a Pca2_1 HfO₂ (111) slab in vacuum (4 cation layers) (P ∥ c, F⁻(ads) on the P+ face and substitutional F_O on the P− face, 1 of each per 45 Å² cell) was studied in r2SCAN+rVV10 (remark: not checked against measurements), where its diagonal component of the surface stress tensor along the 7.11 Å cell edge (tension positive) equals 4.17 N/m, its in-plane surface stress normal to the 7.11 Å lattice vector (positive = tensile) equals 3.29 N/m and its magnitude of the surface shear stress along the 7.11 Å cell edge equals 0.07 N/m.